Formula; Space group; System; Method; Workfunction [eV]
monoclinic As1 Bi3 Te3(010) surface; P2₁/m, monoclinic; 10.8 Å film; DFT-LDA; 4.77
tetragonal Cu1 Ni1 P2 Sr1(100) surface; I4̄m2, tetragonal; 6.0 Å film; HSE06 hybrid DFT; 3.57